L11 CuNi by PET-OMat-S (machine-learned potential) → enthalpy of formation 0.0 eV atom⁻¹
MoVSeTe3 [P3m1] by r²SCAN+rVV10 (remark: doubtful: it includes the strain energy of another functional's geometry) → enthalpy of formation -0.4 eV atom⁻¹
In4N3As [Pmm2] by r²SCAN+D3(BJ) (remark: doubtful: it includes the strain energy of another functional's geometry) → enthalpy of formation -0.1 eV atom⁻¹
HfVO4 (hafnium vanadium oxide) [P-4m2] by r²SCAN (remark: doubtful: it includes the strain energy of another functional's geometry) → enthalpy of formation -3.1 eV atom⁻¹
In2NP [P3m1] by AM05 → enthalpy of formation 0.1 eV atom⁻¹
cubic sodium thioantimonate by PET-OMat-S (machine-learned potential) → enthalpy of formation -0.8 eV atom⁻¹
InScO3 (indium scandium oxide) [P3m1] by LDA → enthalpy of formation -2.8 eV atom⁻¹
Ta3MoS6 (tantalum molybdenum sulfide) [R3] by r²SCAN (remark: doubtful: it includes the strain energy of another functional's geometry) → enthalpy of formation -0.9 eV atom⁻¹